Q: What does MACE-MPA-0 (machine-learned potential) give for MgY2GaO [P4/mmm]?
A: The bulk modulus is 83 GPa.

Task: estimate the PET-OMat-S (machine-learned potential) result for ScPtCuZn [F-43m].
Answer: bulk modulus 123 GPa

Task: estimate the MACE-MPA-0 (machine-learned potential) result for NaFeP [P4/nmm].
Answer: bulk modulus 43 GPa

Q: What does r²SCAN give for Ru2CuAl3 [P4/mmm]?
A: The bulk modulus is 185 GPa.

Task: estimate the GGA-PBEsol result for CdMg4S3Te2 [Imm2].
Answer: bulk modulus 48 GPa

Q: What does PET-OMat-S (machine-learned potential) give for Y3In3Si [Imm2]?
A: The bulk modulus is 57 GPa.

Task: estimate the SevenNet-0 (machine-learned potential) result for MgRuPtIn [P4/mmm] (remark: doubtful: it relaxed to a cell whose proportions differ from the given one's by over 8%).
Answer: bulk modulus 135 GPa

Q: What does MACE-MPA-0 (machine-learned potential) give for TiTaV2O6 [R3]?
A: The bulk modulus is 188 GPa.

Task: estimate the r²SCAN result for Y2CoCu [P4/mmm] (remark: not the ground state).
Answer: bulk modulus 74 GPa

Task: estimate the SevenNet-0 (machine-learned potential) result for Hf3Nb2C3N2 [I4/mmm].
Answer: bulk modulus 273 GPa

Task: estimate the rev-vdW-DF2 result for Se2S [C2] (remark: doubtful: it relaxed to a cell whose proportions differ from the given one's by over 8%).
Answer: bulk modulus 22 GPa

Task: estimate the PET-OMat-S (machine-learned potential) result for CoPt3 [P4/mmm].
Answer: bulk modulus 203 GPa

Task: estimate the r²SCAN result for Ni3Zn3Ga2 [Pmmm].
Answer: bulk modulus 147 GPa

Q: What does HSE give for HfWTi2Si4 [Pmm2]?
A: The bulk modulus is 163 GPa.

Task: estimate the SevenNet-l3i5 (machine-learned potential) result for Na2Ag2GeSn [P-6m2].
Answer: bulk modulus 43 GPa

Q: What does MACE-MPA-0 (machine-learned potential) give for Ce2S2Te [I4/mmm]?
A: The bulk modulus is 38 GPa.

Q: What does MACE-MPA-0 (machine-learned potential) give for HfScAl [P63/mmc]?
A: The bulk modulus is 85 GPa.

Q: What does SevenNet-l3i5 (machine-learned potential) give for Sr4Sb2O [I4mm]?
A: The bulk modulus is 37 GPa.

Task: estimate the PET-OMAD-S (machine-learned potential) result for Pt2Cu3Al2 [R3m].
Answer: bulk modulus 160 GPa

Task: estimate the Stillinger-Weber (force field) result for Hg3ZnS2Te2 [P3m1].
Answer: bulk modulus 55 GPa

Q: What does PET-MAD-S 1.6 (machine-learned potential) give for Ag2ZnGa2S5 [Cm]?
A: The bulk modulus is 64 GPa.

Task: estimate the r²SCAN result for BaCa3O4 [Pm-3m] (lattice fixed to that of SrCa3O4) (remark: doubtful: two programs disagree under PBEsol).
Answer: bulk modulus 141 GPa

Q: What does r²SCAN give for Ga2Al2AsSb3 [C2]?
A: The bulk modulus is 59 GPa.

Task: estimate the GFN1-xTB (tight binding) result for SnGe [P63mc].
Answer: bulk modulus 65 GPa